Within RPBE//r2SCAN+rVV10, the removal of one surface atom as AuF(g) on Au(100) + 0.7 F/nm² (adsorbed on the bare surface) (1.34 nm^2 surface supercell) (remark: not checked against measurements; an upper bound) is found to have a ΔE_removal at the most favorable site found, with any ligands drawn from the surface of 2.42 eV.